DFT results

| formula | space group | case | method | surface energy [J m⁻²] |
|---|---|---|---|---|
| YRhAu₂ | #119 | (100) face, 6.2 Å thin film | r²SCAN | 1.45 |